Simulation summary

| Crystal | Symmetry | Case | Functional | Remark | Mean distance from Li to 3 Si neighbours (for the defect's Li) [Å] |
|---|---|---|---|---|---|
| diamond cubic Si | Fd-3m | Pt on Si's site next to interstitial Li, charge 0, Cs but nearly C3v symmetry | PBEsol at r2SCAN's lattice | the ground state's spin is unsure; may depend on the cell's size and k-points | 2.452 |